Formula & Symmetry & Functional & Mixing energy relative to MgBeSn₂As₄ and MgBePb₂As₄ in the I4̄ structure [meV atom⁻¹] \\
\hline
MgBeSnPbAs₄ & I4̄, No. 82 & PBE0 & 5.741 \\